DFT results

reaction Ru(MeCp)* → Ru(cyclo[C(CH2)CHCHCHCH])* + H* on Ru(0001)
functional: r²SCAN+rVV10//rev-vdW-DF2
remark: the same calculation in rev-vdW-DF2 missed its lab check
Ea from the adsorbed reactant: 0.75 eV

the reaction MoCp(CO)* → Mo(CO)* + (Cp)* on Mo(321)
functional: r²SCAN+rVV10//rev-vdW-DF2
remark: the same calculation in rev-vdW-DF2 missed its lab check; the barrier may be far too high, as the path may not begin at the reactant's lowest pose; DFT didn't follow the whole path
Ea from the adsorbed reactant: 0.83 eV